First-principles data

| compound | symmetry | measured | method | result |
|---|---|---|---|---|
| KLiTe | P4/nmm | - | r2SCAN+rVV10 | volumetric mass density 3.27 g cm⁻³; formation energy with respect to competing phases -69 meV atom⁻¹; cohesive energy 2.94 eV per atom |
| Hg2SbF7 | C2/m | - | r2SCAN+D4 | volumetric mass density 6.14 g cm⁻³; formation energy with respect to competing phases -16 meV atom⁻¹ |
| InSnSeBr | P4/nmm | - | optB86b-vdW | volumetric mass density 5.26 g cm⁻³; formation energy with respect to competing phases 51 meV atom⁻¹ |
| MgBe2P2 | P-3m1 | - | r2SCAN+rVV10 | volumetric mass density 2.44 g cm⁻³; formation energy with respect to competing phases -89 meV atom⁻¹; cohesive energy 3.92 eV per atom |
| CsAu | P63/mmc | CsAu (CsCl type, Pm-3m): density 7.065 g/cm³ | r2SCAN | volumetric mass density 6.76 g cm⁻³; formation energy with respect to competing phases 8 meV atom⁻¹; cohesive energy 2.41 eV per atom; electronic density of states at the Fermi level N(E_F) 0.35 per eV per atom |
| HfTe | P4/nmm | - | r2SCAN+D4 | volumetric mass density 10.08 g cm⁻³; formation energy with respect to competing phases 19 meV atom⁻¹; electronic density of states at the Fermi level N(E_F) 0.54 per eV per atom |
| NaAgH2S2 | P3m1 | - | r2SCAN | volumetric mass density 2.86 g cm⁻³; formation energy with respect to competing phases 63 meV atom⁻¹; cohesive energy 2.84 eV per atom |
| Li2IrPd | R-3m | - | r2SCAN | volumetric mass density 9.70 g cm⁻³; formation energy with respect to competing phases 26 meV atom⁻¹; cohesive energy 3.92 eV per atom; electronic density of states at the Fermi level N(E_F) 0.51 per eV per atom |
| LuRh3C | Pm-3m | - | r2SCAN | volumetric mass density 11.78 g cm⁻³; cohesive energy 6.24 eV per atom; electronic density of states at the Fermi level N(E_F) 0.08 per eV per atom |
| Li3Lu2Te4 | R-3m | - | r2SCAN+rVV10 | volumetric mass density 6.40 g cm⁻³; formation energy with respect to competing phases 59 meV atom⁻¹; cohesive energy 3.96 eV per atom; electronic density of states at the Fermi level N(E_F) 0.30 per eV per atom |
| Sc7Ru6N2 | I4/mmm | - | r2SCAN+rVV10 | volumetric mass density 7.10 g cm⁻³; formation energy with respect to competing phases 132 meV atom⁻¹; cohesive energy 6.12 eV per atom; electronic density of states at the Fermi level N(E_F) 0.68 per eV per atom |
| GeH2·NH3·H2O | P21 | - | r2SCAN+rVV10 | volumetric mass density 1.90 g cm⁻³; cohesive energy 3.24 eV per atom |
| Rb2Bi2S3F2 | C2/m | - | r2SCAN+rVV10 | volumetric mass density 5.39 g cm⁻³; formation energy with respect to competing phases -2 meV atom⁻¹; cohesive energy 3.55 eV per atom |
| H3BO3 | P-1 | H3BO3 (sassolite, P-1): density 1.49 g/cm³ (given as specific gravity) | r2SCAN+D4 | volumetric mass density 1.66 g cm⁻³ |
| LaCdSb2 | P4/nmm | - | r2SCAN | volumetric mass density 7.26 g cm⁻³; formation energy with respect to competing phases 75 meV atom⁻¹; cohesive energy 3.29 eV per atom; electronic density of states at the Fermi level N(E_F) 0.60 per eV per atom |
| Li2NiCuP2 | P-4m2 | - | PBEsol | volumetric mass density 4.22 g cm⁻³; electronic density of states at the Fermi level N(E_F) 0.51 per eV per atom |